Calculated properties

ZrN (P63/mmc) / HSE06 / theoretical E_g 0.00 eV [experiment: ZrN (phase not stated): band gap = 0 eV (metallic, no gap)]
ZnAuMg (P4/nmm) / r2SCAN, for the best-conducting or the mean polarisation / lowest plasmon energy (best-conducting or mean polarization) 9.05 eV
Ga7N6 (R3m) / r2SCAN / rigidity modulus 93 GPa / elastic modulus (E) 238 GPa
PbBiMnO4 (P21/c), temperature: 300 / HSE06 (remark: without scattering by spins) / BTE-calculated κ_latt in the direction of easiest heat flow at 300 K (DFT-HSE06) 1.62 W/mK / average isotopically pure lattice thermal conductivity at 300 K (BTE, HSE06) 0.98 W/mK / 300 K lattice thermal conductivity (LTC) along a from the Peierls–Boltzmann equation using HSE06 0.64 W/mK / phononic thermal conductivity κ_ph parallel to the crystallographic b axis at 300 K from the BTE at the HSE06 level 0.69 W/mK / lattice thermal conductivity along the c axis at 300 K (BTE, HSE06) 1.62 W/mK
GaNi2O4 (Pmma) / r2SCAN (remark: the magnetic order is undecided) / maximum local moment m_max 1.61 μ_B / μ_0M_s 0.06 T / energy change from FM to the most stable non-FM ordering -7 meV per magnetic atom
InMoO3 (R-3) / HSE06 / theoretical E_g 1.98 eV
BiBaKTeO6 (R3) / r2SCAN / electronic contribution to the dielectric constant from r2SCAN 4.79
Nb13Zr3 (Pm-3m) / r2SCAN / total magnetic moment per atom 0.00 μ_B/atom
GaAgTeS (Pna21), temperature: 300 / Boltzmann equation in r2SCAN / direction-averaged lattice contribution to the thermal conductivity at 300 K from Boltzmann transport theory at the r2SCAN level 1.00 W/mK / lattice contribution to the thermal conductivity along the least conducting axis at 300 K, calculated by solving the BTE with the r²SCAN functional 0.85 W/mK / ratio of maximum to minimum directional lattice thermal conductivity at 300 K from the Boltzmann transport equation with the r2SCAN functional 1.43 / average phonon linewidth-to-frequency ratio at 300 K from the Boltzmann transport equation with r2SCAN 4.22 % / ratio of coherence conductivity κ_c to total lattice thermal conductivity κ_L at 300 K (BTE with the r2SCAN functional) 10.56 %
RbAsS2 (C2/c), temperature: 300 / Boltzmann equation in r2SCAN+rVV10 / mode-averaged phonon linewidth normalized by frequency at 300 K in r2SCAN with van der Waals corrections 10.8 %
Na2Pd5P3 (C2/c) / r2SCAN / highest zone-centre vibrational wavenumber excluding the longitudinal-optical (LO) shift 384 cm^-1 / lowest optical phonon frequency -37 cm^-1
NbHfGaO6 (P21/c) / HSE06 / theoretical E_g 5.22 eV